{"formula": "gaseous IrCl2(OH)", "case": "name: dichloro(hydroxo)iridium", "xc": "B2GP-PLYP-D3(BJ)//ωB97X-D3(BJ)", "remark": "a ground state's spin is unsure", "ΔE_elec(triplet − singlet) [eV]": 0.21}
{"formula": "low-density amorphous InGaZnO₄ (4.75 g/cm³)", "case": "O atom (bonded to 2 In, 1 Ga and 1 Zn at 2.08 to 2.12 Å), pristine, quenched model 6", "xc": "HSE06 on r2SCAN geometries", "remark": "such values missed their lab check; a learned potential made the glass", "¹⁷O C_Q [MHz]": 3.08}
{"formula": "dissociative electron attachment to gas-phase BCl₂(AsH₃) yielding rearranged BCl(AsH₃)⁻ and Cl", "xc": "PBE0-D3(BJ)//ωB97X-D3(BJ)", "remark": "not checked against measurements", "thermochemical threshold at 0 K [eV]": 0.83}
{"formula": "reaction Rh(acac)(cod)(g) + 67/2 H2O2(g) → Rh(s) + 13 CO2(g) + 43 H2O(g)", "case": "acac: acetylacetonate, cod: 1,5-cyclooctadiene", "xc": "CCSD(T) with measured sublimation enthalpies", "reaction enthalpy at 298 K [eV]": -111.16}
{"formula": "ferroelectric NbLiO₃", "sg": "R3c", "case": "titanium replacing lithium", "xc": "r2SCAN with HSE06 band edges", "remark": "a further charge may be stable; this method missed its lab check", "highest stable charge state [e]": 3, "lowest value of q among the stable charge states [e]": 0.00}
{"formula": "gas-phase negative ion formation via e⁻ + InH₂F → InH₂⁻ + F", "xc": "CCSD(T)//ωB97X-D3(BJ)", "remark": "not checked against measurements", "thermochemical threshold at 0 K [eV]": 3.72}
{"formula": "bare Pt(111)", "case": "one impact of a neutral 14.3 eV Xe atom, incident at 45° from the normal, on a line that passes 1.71 Å from Pt at the top and 0.47 Å from Pt at the top, slab at 0 K, depths below the host's highest atom, negative above it", "xc": "r2SCAN molecular dynamics", "remark": "one trajectory, not a mean", "ΔE_pot(t = 90.2 fs) [eV]": 3.77, "ΔE_pot(t = 108.3 fs) [eV]": 4.37, "ΔE_pot(t = 116.3 fs) [eV]": 4.87, "ΔE_pot(t = 129.1 fs) [eV]": 3.45, "ΔE_pot(t = 168.3 fs) [eV]": 3.66, "ΔE_pot(t = 206.7 fs) [eV]": 3.99}
{"formula": "alpha-Al₂O₃", "sg": "R-3c", "case": "manganese replacing aluminum", "xc": "HSE06", "remark": "this method missed its lab check", "highest stable charge state [e]": 1, "lowest value of q among the stable charge states [e]": -1}
{"formula": "clean Cu(111)", "case": "reaction Hf(NMe2)4 → C8H23HfN4* + H* (by C-H scission; Hf(NMe2)4 = tetrakis(dimethylamido)hafnium) at a full inhibitor layer of butanethiol (bound by BuSH → C4H9S* + ½ H2; 6.1 per nm²), 1.48 nm² surface unit cell, gas-phase pressure of 10 Pa", "xc": "transition-state theory on r2SCAN+rVV10", "remark": "not checked against measurements; a surface atom is drawn up, over an unknown barrier; from a constrained structure, not a true saddle; with estimated vibrations", "lg(A/s⁻¹) for the forward reaction of the adsorbed reactant, T = 250 °C": 9.9, "decadic logarithm of the rate coefficient in s⁻¹ for reaction out of the adsorbed state at 250 °C": -27.5}
{"formula": "CH₃ on Al-terminated theta-CuAl₂(001)", "case": "1.46 nm² surface supercell", "xc": "RPBE//rev-vdW-DF2", "remark": "not checked against measurements", "average chemisorption or physisorption energy per adsorbate at 0.7 per nm², negative if bound [eV]": -1.95, "average chemisorption or physisorption energy per adsorbate at 2.7 per nm², negative if bound [eV]": -1.96, "average chemisorption or physisorption energy per adsorbate at 5.5 per nm², negative if bound [eV]": -1.89, "average chemisorption or physisorption energy per adsorbate at 8.2 per nm², negative if bound [eV]": -1.68, "average chemisorption or physisorption energy per adsorbate at 9.6 per nm², negative if bound [eV]": -1.46}
{"formula": "Mo", "sg": "Im-3m", "case": "tungsten substitutional", "xc": "LAK + defect scattering theory", "remark": "spin-orbit coupling would change it", "residual resistivity per atomic percent in the dilute limit [μΩ cm per at.%]": 0.073}
{"formula": "LiAuSn", "sg": "P63/mmc", "case": "r2SCAN structure", "xc": "HSE06", "mean Fermi velocity vF [×10⁵ m/s]": 12.5}
{"formula": "clean TiN(100) surface", "case": "(1-ethyl-1,4-cyclohexadiene)(ethylbenzene)ruthenium adsorbed on a full inhibitor layer of acetylacetone (enol) (bound by Hacac → C5H7O2* + ½ H2; 3.4 per nm²), less one molecule per cell,, 1.78 nm² surface unit cell", "xc": "r2SCAN+rVV10", "remark": "its electronic state is in doubt", "smallest separation between an Ru atom of the molecule and an H atom of an inhibitor [angstrom]": 3.05, "vertical distance of the precursor's Ru above the undisturbed layer's highest heavy atom [angstrom]": 3.1, "sum of the Bader net atomic charges over the adsorbed molecule [e]": 0.01}
{"formula": "an O dangling bond (backed by two Al) near the interface of amorphous Al2O3 on monolayer MoS2", "case": "1.2 Å into the amorphous Al2O3 from interface 1", "xc": "TASK", "remark": "one site in one model; a metastable level in HSE06; the defect moves or rebonds away from this site; includes a wider rearrangement of the stack; not converged with the cell's size; its depth differs with its charge; the same calculation in HSE06 missed its lab check", "CTL (+1/0) referenced to the VBM of single-layer MoS₂ [eV]": 0.51}
{"formula": "bare GaAs(001)-β2(2×4)", "case": "reaction AsH3(g) → AsH2* + H* (dissociative adsorption; AsH2 goes to the Ga atom and H to the As atom) at a threefold atom at the trench's edge and the dimer atom that it bears (bare Ga and bare As), surface cell area 2.55 nm²", "xc": "HSE06-D3(BJ)//r2SCAN+rVV10", "remark": "not checked against measurements", "pre-reaction adsorption energy, negative when bound [eV]": -0.87, "energy of reaction, from isolated reactants to product [eV]": -1.17}
{"formula": "Si₃N₄/Si(111) interface with a nearby nitrogen vacancy", "case": "3-coordinated site (all Si) in amorphous Si₃N₄, 3.6 Å away from interface 2", "xc": "HSE06", "remark": "one site in one model; one charge is only metastable; the glass itself may hold the carrier; includes a wider rearrangement of the stack; its rebonding leaves an atom further out short of a bond; not converged with the cell's size; this method missed its lab check", "thermodynamic transition level ε(+3/+1) relative to the Si valence band maximum [eV]": -0.14, "trap level depth Ec − Et for the +3/+1 transition, relative to Ec of silicon [eV]": 1.27, "thermodynamic charge-state transition energy (+3/+1) measured from the valence band top of amorphous Si₃N₄ [eV]": 1.19, "(+3/+1) charge transition level below the CBM of amorphous Si₃N₄ [eV]": 3.26, "thermodynamic transition level ε(+1/-1) relative to the Si valence band maximum [eV]": 1.21, "trap level depth Ec − Et for the +1/-1 transition, relative to Ec of silicon [eV]": -0.09}
{"formula": "gaseous Mg(NMe2)(OH)", "case": "name: (dimethylamido)(hydroxo)magnesium", "xc": "binary-encounter-Bethe (BEB) theory on Hartree-Fock orbitals with an ωB97M-V threshold", "remark": "not checked against measurements", "total ionisation cross section σ_ion for 8 eV electrons [Å²]": 0.0928, "total ionisation cross section σ_ion for 10 eV electrons [Å²]": 0.555, "total ionisation cross section σ_ion for 12 eV electrons [Å²]": 0.991, "total ionisation cross section σ_ion for 15 eV electrons [Å²]": 2.23, "total ionisation cross section σ_ion for 20 eV electrons [Å²]": 4.87, "total ionisation cross section σ_ion for 30 eV electrons [Å²]": 8.70}
{"formula": "gas-phase reaction cyclo[CH(CH(CH3)2)CH2CH2CH(CH3)CH2CH2] → cyclo[C(CH3)CH2CH2CH(CH(CH3)2)CH2CH] + H2", "xc": "r2SCAN+rVV10//PBE0-D3(BJ)", "remark": "not checked against measurements", "heat of reaction, ΔH, at 298 K [kJ/mol]": 105.8}
{"formula": "C54-TiSi₂(111) slab with one Pt atom substituted at the Ti site 4.7 Å below its Si-terminated surface", "case": "a < b < c setting", "xc": "BEEF-vdW on rescaled rev-vdW-DF2 geometries", "remark": "the same calculation in rev-vdW-DF2 missed its lab check on pure metals; the clean surface is partly reconstructed", "energy to replace one titanium atom with platinum using the elemental solids as reservoirs [eV]": 1.46}
{"formula": "cubic TiSrO₃", "sg": "Pm-3m", "case": "fluorine at an interstitial site", "xc": "r2SCAN", "Q_Bader(F), q = +1 [e]": -0.82, "Q_Bader(F), q = -1 [e]": -0.79}
{"formula": "PdSi", "sg": "Pnma", "case": "Pd–Si vacancy pair", "xc": "r2SCAN", "remark": "this method missed its lab check on diffusion in compounds", "E_f,eff (300 °C, stoichiometric composition) [eV]": 1.49}
{"formula": "isolated neutral B–La atom pair", "case": "lowest electronic state found, relative to the separated-atom limit", "xc": "scalar-relativistic LDA", "remark": "not checked against measurements", "E_int at R = 0.15 Å [eV]": 9249.0, "E_int at R = 0.2 Å [eV]": 5336.1, "E_int at R = 0.25 Å [eV]": 3298.2, "E_int at R = 0.3 Å [eV]": 2167.0, "E_int at R = 0.35 Å [eV]": 1503.0, "E_int at R = 0.4 Å [eV]": 1083.5}
{"formula": "Si(100)-(2×1):H,NH₂ (one of each per dimer, NH₂ at the same end of every dimer in a row)", "case": "band of the rock of NH2 bonded to Hf and Si (one mode per cell) at the reacting site after the step N-H* + HfCl4 → N-HfCl3* + HCl, 1.2 nm² supercell", "xc": "PBEsol", "remark": "the product may have lower forms", "harmonic frequency [cm⁻¹]": 543}
{"formula": "the gas-phase dissociation SiCl(OMe) → Si(OMe) + Cl", "xc": "CCSD(T)//ωB97X-D3(BJ)", "remark": "not checked against measurements", "bond dissociation energy at 0 K [eV]": 4.62}